Calculated properties

With r2SCAN+rVV10, we obtain for antipolar orthorhombic (Pbca) ZrO2 with Zn on 3.12% of the cation sites and compensating vacancies on 1.56% of the O sites (clamped to the polar phase's (111) plane at +2% biaxial strain, in its own lowest orientation, one quasi-random Zr31ZnO63 cell) (remark: not checked against measurements) an energy relative to the polar Pca21 film of 5.5 meV per formula unit.

With PBEsol on r2SCAN geometries, we obtain for Hf on W's site in amorphous W64B20N16 (mean over sites) (remark: not checked against measurements; a learned potential made the glass; some hops differ from the host atom's; sites were chosen for an easy hop of the host's atom) a binding energy to a neighbouring W vacancy (positive if they attract) of 0.97 eV.

Calculations on an O atom (bonded to 4 Ga; 2.60 Å from the defect) at an O vacancy holding two H (charge 0; as two H on metals; the missing O was bonded to 3 Ga; nearest metals Ga at 1.9 Å, Ga at 1.9 Å, Ga at 2.1 Å, Ga at 3.1 Å and Ga at 3.6 Å) in a-InGaO (In:Ga = 1:5) with r2SCAN meta-GGA (remark: such values missed their lab check; a learned potential made the glass) yield a quadrupole coupling C_Q of ¹⁷O of -4.54 MHz and a field-gradient asymmetry η of 0.74.

Calculations on a substrate-free layer, 0.84 nm thick, parallel to the (100) plane of orthorhombic Al1 Cu3 (Pmmn, orthorhombic) (4-layer slab (a shorter than b), T = 300 K, transport along [010]) with RPBE on rescaled r2SCAN geometries (remark: not checked against measurements) yield a ballistic conductance per width (Fermi level shifted by -0.2 eV) of 10.5 G₀/nm, a ballistic conductance per width (Fermi level shifted by -0.1 eV) of 9.91 G₀/nm, a ballistic conductance per width (Fermi level shifted by +0.1 eV) of 10.0 G₀/nm and a ballistic conductance per width (Fermi level shifted by +0.2 eV) of 10.2 G₀/nm.